DFT results

DFT-r2SCAN gives a near-interface oxygen vacancy at SiO2/4H-SiC(1-100) (z = 5.5 Å into a-SiO2 (z = 0 at interface 1), bonding neighbors: 2 Si) (remark: one site in one model; one charge is only metastable; the same calculation in HSE06 missed its lab check) a defect level (+1/0) above EV of 4H-SiC of -0.13 eV.